compound	space group	theory	electron band mass [mₑ]
Na3AmI6	C2	r2SCAN+rVV10	13.00